{"formula": "BaSeO3", "sg": "P21/m", "xc": "HSE", "theoretical direct gap E_g^dir [eV]": 5.36, "theoretical band-gap energy (incl. SOC) [eV]": 5.36, "calculated density [g/cm³]": 4.96, "decomposition energy (negative if stable) [meV atom⁻¹]": -127}
{"formula": "alpha-diiron trioxide(10-14) slab", "measured": "Fe2O3 (R-3c): mean surface energy 1.357 J/m²", "xc": "r²SCAN+U", "γ_surf [J m⁻²]": 1.53}
{"formula": "Ba3Bi2O", "sg": "#55", "xc": "r²SCAN+rVV10", "B_0 [GPa]": 32}
{"formula": "Pd3Te8", "sg": "R-3", "xc": "r²SCAN", "ΔE_f [eV per atom]": -0.23}
{"formula": "RbYBr4(331) slab", "sg": "#15", "xc": "r²SCAN+rVV10", "γ_surf [J m⁻²]": 0.15}
{"formula": "Ba16MnHf7O32", "sg": "P4/mmm", "xc": "r²SCAN", "largest local moment [μ_B]": 2.56, "magnetization [T]": 0.00, "E(lowest non-FM order) − E(FM) [meV per magnetic atom]": -2}
{"formula": "RhV2S4", "sg": "#12", "xc": "r²SCAN+rVV10", "net spin moment [μB/atom]": 0.00}
{"formula": "bixbyite In2O3", "sg": "Ia-3", "case": "interstitial H", "xc": "the study of a defect (r²SCAN, against HSE06's band edges)", "energy of formation of the defect with the Fermi energy at the gap centre, in the growth limit that favours it [eV]": -0.50}
{"formula": "C15 YFe2(211) slab", "xc": "r²SCAN+rVV10", "γ_surf [J m⁻²]": 1.77}
{"formula": "tetragonal tungsten silicide(001) slab", "xc": "the study of adsorption in HSE06+D4 (starting from r²SCAN's structures)", "adsorption energy of oxygen from HSE06 with the D4 dispersion correction [eV]": -0.383}
{"formula": "Cu3PSe3S", "sg": "#8", "xc": "r²SCAN", "ΔE_f [eV per atom]": -0.24}
{"formula": "RhGe15Te8Se8", "sg": "#1", "xc": "r²SCAN", "largest local moment [μ_B]": 0.53, "magnetization [T]": 0.00, "E(lowest non-FM order) − E(FM) [meV per magnetic atom]": -7}
{"formula": "V3SiN", "sg": "Cmcm", "xc": "GGA-PBEsol", "ΔE_f [eV per atom]": -0.94}
{"formula": "elemental gallium(100) slab", "sg": "#64", "measured": "Ga (Cmce): mean surface energy 0.767 J/m² (283 to 293 K)", "xc": "r²SCAN+rVV10", "γ_surf [J m⁻²]": 0.76}
{"formula": "In5As3S3", "sg": "#25", "xc": "r²SCAN", "net spin moment [μB/atom]": 0.00}
{"formula": "HfZr2Sb", "sg": "I-4", "xc": "r²SCAN", "ΔE_f [eV per atom]": -0.54}
{"formula": "Ca3GaO(110) slab", "sg": "#221", "xc": "r²SCAN", "γ_surf [J m⁻²]": 1.05}
{"formula": "Li3Zn2SbO6", "sg": "C2/m", "xc": "derived from HSE06, and from the study of self-trapping (r²SCAN, with the carrier's self-interaction removed), with any spin-orbit correction", "theoretical energy gap, corrected for any spin-orbit coupling, minus the depth of the self-trapped hole (STH) state measured from the VBM [eV]": 2.87}
{"formula": "PtIn31S32", "sg": "#1", "xc": "r²SCAN", "ΔE_f [eV per atom]": -0.66}
{"formula": "Cu3AsS4", "sg": "I-42m", "xc": "the study of doping limits (r²SCAN, against HSE06's band edges)", "depth of the n-type pinning level below the bottom of the conduction band [eV]": 0.14, "E_pin(p-type) − E_VBM [eV]": -1.17}
{"formula": "Sr3ZrO5", "sg": "I4/mcm", "xc": "HSE", "theoretical bandgap [eV]": 4.12}
{"formula": "SrRh3P2", "sg": "#12", "xc": "GGA-PBEsol", "net spin moment [μB/atom]": 0.00}
{"formula": "Mo7SiS16", "sg": "#8", "xc": "r²SCAN+D4", "average volume per atom [Å³ per atom]": 18.1}
{"formula": "Y4Ir2NCl", "sg": "R-3m", "case": "no spin", "xc": "r²SCAN+D4", "ΔE_f [eV per atom]": -1.14}